Computed values

* AlN(10-10), with one NH2 on each top Al and one H on each top N, band of the rock of NH2 bonded to Al and Hf (one mode per cell) at the reacting site after the step N-H* + HfCl4 → N-HfCl3* + HCl, 0.9 nm² cell: r²SCAN+rVV10 (remark: noisy force constants; the product may have lower forms; less sure, as it couples to atoms that were held) contrib. of named motion to band 45 %
* β-Si3N4(0001) with 6.0 NH2 and 6.0 NH per nm², band of the Si-N stretch of NH2 bonded to Hf and Si (the lower in wavenumber of 2 such; one mode per cell) at the reacting site after the step N-H* + HfBr4 → N-HfBr3* + HBr, 1.5 nm² cell: r²SCAN+rVV10 (remark: the product may have lower forms; less sure, as it couples to atoms that were held) contrib. of named motion to band 77 %
* SiO2(101) (α-cristobalite, 4.9 single silanols/nm²), band of the bend of OH bonded to Al and Si (one mode per cell) at the reacting site before the step Al-O-H* + HfCl4 → Al-O-HfCl3* + HCl (earlier: AlMe3 monomer binds at O-H and loses Me as CH4, then H2O replaces the grafted group's Me with OH, releasing CH4 (twice)), 1.6 nm² supercell: r²SCAN+rVV10 contrib. of named motion to band 67 %
* Si0.5Ge0.5(100), with OH on each dimer's Si and H on its Ge, on alternate sides of the row, band of the torsion of CH3 bonded to N (mixed with the skeletal bend at Hf bonded to three N and O; 2 modes per cell) at the reacting site after the step O-H* + Hf(NMe2)4 → O-Hf(NMe2)3* + HNMe2, 1.2 nm² cell: r²SCAN+rVV10 (remark: one random arrangement of the alloy; the product may have lower forms) contrib. of named motion to band 51 %
* adsorbate-free Ru(0001), band of the skeletal bend at CH bonded to two C and Ru (the 3rd highest in wavenumber of 3 such; 3 modes per cell) at the reacting site after the step RuCp2 → Ru(C5H5)* + C5H5*, 1.0 nm² supercell: r²SCAN+rVV10 (remark: the product may have lower forms) contrib. of named motion to band 73 %
* otherwise H-saturated Si(110) surface, band of the symmetric Si-Cl stretch of Cl bonded to Si (mixed with the motion of the slab's own bonds; Si-Si stretch of Si bonded to three Cl and Si; the lower in wavenumber of 2 such; one mode per cell) at the reacting site after the step SiCl4(g) → SiCl3* + Cl* (at two bonded surface atoms (bare Si and bare Si)), 1.3 nm² supercell: r²SCAN+rVV10 (remark: the product may have lower forms; less sure, as it couples to atoms that were held) contrib. of named motion to band 25 %
* adsorbate-free Ir(111), band of the bend of IrH bonded to 9 Ir and Si (the higher in wavenumber of 2 such; one mode per cell) at the reacting site before the step SiH2Cl* → SiH2* + Cl* (earlier: SiH2Cl2 dissociates at its bond to Cl), 1.0 nm² supercell: r²SCAN+rVV10 (remark: one H had left the Si atom beforehand, which the equation doesn't show) contrib. of named motion to band 80 %
* (10-10) face of GaN whose topmost Ga atoms each carry one NH2 and whose topmost N atoms each carry one H, band of the rock of CH3 bonded to Si (the highest in wavenumber of 3 such; 3 modes per cell) at the reacting site after the step N-H* + SiMe3(NMe2) → N-SiMe3* + HNMe2, 1.0 nm² supercell: r²SCAN+rVV10 (remark: the product may have lower forms) contrib. of named motion to band 73 %
* hydroxylated monoclinic HfO2(-111), with 2.3 terminal OH and 2.3 bridging OH per nm², band of the antisymmetric Hf-O stretch of O bonded to three Hf (mixed with the skeletal bend at Hf bonded to seven O; antisymmetric Hf-O stretch of O bonded to two Hf; one mode per cell) at the reacting site before the step (O)2HfCl2* + H2O → (O)2HfCl(OH)* + HCl (earlier: HfCl4 binds at O-H and loses Cl as HCl, then the grafted group loses Cl as HCl to another O-H), 1.3 nm² cell: r²SCAN+rVV10 (remark: less sure, as it couples to atoms that were held) contrib. of named motion to band 46 %
* amorphous Al2O3 surface with 7.2 OH groups per nm², band of the Hf-Cl stretch of Cl bonded to Hf (one mode per cell) at the reacting site after the step O-H* + HfCl4 → O-HfCl3* + HCl, 1.1 nm² supercell: r²SCAN+rVV10 (remark: one small patch, and a learned potential made the glass; other bonds also changed, which the equation doesn't show; the product may have lower forms; less sure, as it couples to atoms that were held) contrib. of named motion to band 78 %
* hydroxylated monoclinic ZrO2(001), with 7.5 bridging OH per nm², band of the rock of CH3 bonded to Si (mixed with the antisymmetric Si-C stretch of CH3 bonded to Si; bend of OH bonded to two Zr; the 3rd highest in wavenumber of 3 such; 2 modes per cell) at the reacting site after the step O-H* + SiMe3(NMe2) → O-SiMe3* + HNMe2, 1.1 nm² cell: r²SCAN+rVV10 (remark: the product may have lower forms) contrib. of named motion to band 47 %
* clean InP(110), band of the rock of CH3 bonded to Si (mixed with the antisymmetric Si-C stretch of CH3 bonded to Si; the 4th highest in wavenumber of 4 such; 2 modes per cell) at the reacting site after the step SiMe3(NMe2) → SiMe3* + NMe2*, 1.5 nm² supercell: r²SCAN+rVV10 (remark: the product may have lower forms) contrib. of named motion to band 73 %
* amorphous InGaZnO4 surface with 6.9 OH groups per nm², band of the symmetric In-O stretch of OH bonded to In and Zr (mixed with the Zr-O stretch of OH bonded to In and Zr; antisymmetric Zn-O stretch of O bonded to two Zn and Zr; one mode per cell) at the reacting site after the step O-ZrCl3* + H2O → O-ZrCl2(OH)* + HCl (earlier: ZrCl4 binds at O-H and loses Cl as HCl), 1.2 nm² supercell: r²SCAN+rVV10 (remark: one small patch, and a learned potential made the glass; other bonds also changed, which the equation doesn't show; the product may have lower forms; less sure, as it couples to atoms that were held) contrib. of named motion to band 51 %
* anatase TiO2(001) surface carrying 4.7 terminal OH groups per nm², band of the bend of OH bonded to Ti (mixed with the torsion of OH bonded to Ti; the highest in wavenumber of 4 such; 2 modes per cell), 1.3 nm² supercell: r²SCAN+rVV10 (remark: the real surface's full reconstruction is left out) contrib. of named motion to band 65 %
* hydroxylated hexagonal La2O3(0001) surface with 10.0 OH/nm², band of the bend of OH bonded to three La (mixed with the bend of OH bonded to two La; the 3rd highest in wavenumber of 3 such; 5 modes per cell) at the reacting site before the step O-H* + MoO2Cl2 → O-MoO2Cl* + HCl, 1.2 nm² supercell: r²SCAN+rVV10 (remark: one of several forms of this termination; less sure, as it couples to atoms that were held) contrib. of named motion to band 75 %
* adsorbate-free Mo(110), band of the torsion of CH3 bonded to C (3 modes per cell) at the reacting site after the step SiH3(NiPr2) → SiH3* + NiPr2*, 1.1 nm² supercell: r²SCAN+rVV10 (remark: the product may have lower forms) contrib. of named motion to band 70 %